Within HSE06, a neutral vacant antimony site (site 2 of 2) in monoclinic ordered InAs0.2Sb0.8 (Cm) (30-atom cell) is found to have a theoretical gap between filled and empty levels of 0.000 eV.
Within HSE06, a lead substitutional on indium in tetragonal AgCd2InS4 (I-42m) (1 in 5) is found to have a theoretical gap between filled and empty levels of 0.414 eV and a largest spin moment on one atom of 0.162 μB.
Within PBEsol, Ge substituting for Si (site 6 of 6) in PdSi3P2 (P1) (1 in 18) is found to have a theoretical gap between filled and empty levels of 0.000 eV.
Within HSE06, a nickel substitutional on zinc in cubic ZnO (F-43m) (1 in 27) is found to have a theoretical gap between filled and empty levels of 1.381 eV, a net spin moment of the cell of 2 μB and a largest spin moment on one atom of 1.721 μB.
Within HSE06, a neutral vacant strontium site in trigonal SrRh2P2 (P3_221) (30-atom cell) is found to have a theoretical gap between filled and empty levels of 0.000 eV.
Within HSE06, a neutral indium-on-gallium antisite (next to 1 P and 3 Sb) in trigonal In2Ga2PSb3 (P3m1) (32-atom cell) is found to have a theoretical gap between filled and empty levels of 0.085 eV.
Within PBEsol, an arsenic substitutional on antimony (site 1 of 3) in monoclinic ordered InP0.625Sb0.375 (Pm) (1 in 6) is found to have a theoretical gap between filled and empty levels of 0.000 eV.
A ruthenium substitutional on indium in thortveitite-type In2Si2O7 (1 in 6) was studied in r2SCAN, where its theoretical gap between filled and empty levels equals 0.736 eV.